DFT results

| Compound | Symmetry | Functional | Result |
|---|---|---|---|
| Cs2AgCaBr5 | Cmc21 | r²SCAN+rVV10 | me* along a 0.34 m₀; c-axis electron effective mass 0.41 m₀; electron effective mass along b 0.53 m₀ |
| Ba10N5ClF4 | R-3m | r2SCAN | effective mass of holes in the a–b plane 3.5 m₀ |
| La2YbNbO6 | P21/c | r2SCAN | occupation n_5d per La atom 1.2; occupied La 5d band centre relative to the VBM -6.06 eV; occupation n_4f per La atom 0.3; occupied La 4f band centre relative to the VBM -4.32 eV; occupation n_5d per Yb atom 0.9; occupied Yb 5d band centre relative to the VBM -6.05 eV |
| Zr2IrPt | Amm2 | r2SCAN | occupation n_4d per Zr atom 2.9; centroid of the occupied Zr 4d PDOS (EF = 0) -2.69 eV; occupation n_5d per Ir atom 8.0; centroid of the occupied Ir 5d PDOS (EF = 0) -2.91 eV; occupation n_5d per Pt atom 8.9; centroid of the occupied Pt 5d PDOS (EF = 0) -3.98 eV |
| Ba3Pd3In | Cmcm | r2SCAN | intensity reflection coefficient at 450 nm 42 %; intensity reflection coefficient at 550 nm 45 %; intensity reflection coefficient at 633 nm 48 %; intensity reflection coefficient at 650 nm 49 % |
| PtLa2Se | P6_3/mmc, #194 | r²SCAN+rVV10 | mean net atomic charge of La from Bader analysis 1.59 e; mean net atomic charge of Pt from Bader analysis -1.83 e; mean net atomic charge of Se from Bader analysis -1.36 e |
| Bi2Ir2Y7 | Imm2, #44 | r2SCAN | density of states at the Fermi level with spin-orbit coupling 0.55 per eV per atom |
| FeICl5 | C2/c | r²SCAN+U+rVV10 | effective density of states at the valence band edge at 300 K 3.6e+19 cm⁻³; separation of the two highest valence bands in the VBM spin channel 0.26 eV; depth of the opposite-spin valence-band top below the VBM 0.55 eV |